[GAM] NpSi3 (space group P4/mmm), Ti substituting for Np, 1 in 8: substitutional energy = 1.72 eV
[LDA] monoclinic SnPtSSe3 (space group Cm, No. 8), two-dimensional crystal, 1-layer-thick film: calculated band gap = 0.82 eV
[r2SCAN+D3(BJ)-ATM+SOC] orthorhombic ordered In0.4Ga0.6As0.4Sb0.6(010) surface (space group Imm2, No. 44), 8.6 Å thin film (remark: doubtful: it includes the strain energy of another functional's geometry): surface energy σ = 0.62 J m⁻²
[r2SCAN] gamma-germanium nitride (space group Fd-3m, No. 227), titanium substitutional on germanium (Ti_Ge) (6-fold site), 1 out of 24: substitutional energy = -3.00 eV
[LDA] CdZn2S3 (space group Imm2), Ga substituting for Cd, 1 in 5: calculated widest gap in the density of states around E_F = 1.247 eV, calculated HOMO-LUMO gap = 0.000 eV
[PBEsol] rhombohedral Zr3Te2Se (space group R32, No. 155): compression modulus = 112 GPa
[PET-OMAD-S (machine-learned potential)] monoclinic CaTi2WO8(100) surface (space group C2/m, No. 12), 10.5 Å thin film: surface energy σ = 0.55 J m⁻²
[HSEsol] tetragonal ZrMo4 (space group I4/m, No. 87): density of electronic states g(E) within roughly 0.2 eV on either side of the Fermi level = 0.445 states/eV per atom
[HSE06] tetragonal TaAuAg(110) surface (space group P4/nmm, No. 129), 8.1 Å thin film: work function Φ = 4.34 eV
[r2SCAN] Mg3TiNi4 (space group P4/mmm), Fe substituting for Ni (9-fold site), 1 in 16: density of electronic states g(E) within roughly 0.4 eV on either side of the Fermi level = 0.561 states/eV per atom
[SevenNet-0 (machine-learned potential)] Sn4C2AsSe (space group Amm2): atomic volume = 19.6 Å3/atom
[PBEsol] monoclinic Ba2WO3F4 (space group Cc, No. 9): heat of formation = -3.24 eV per atom
[rev-vdW-DF2] tetragonal ordered Sn0.5Ge0.25Si0.25(110) surface (space group I-42d, No. 122), 6.4 Å slab, dangling bonds saturated with H: calculated band gap = 1.20 eV
[rVV10] MgGa2, thin film exposing the (0001) face, roughly 10 Å in thickness, outermost Ga sites occupied by Al: work function Φ = 4.34 eV
[HSEsol] tetragonal Sc4Ni5Zn(110) surface (space group P4/mmm, No. 123), 6.6 Å thin film: work function Φ = 3.84 eV
[r2SCAN] WGeAs (space group C2/m): atomic volume = 16.9 Å3/atom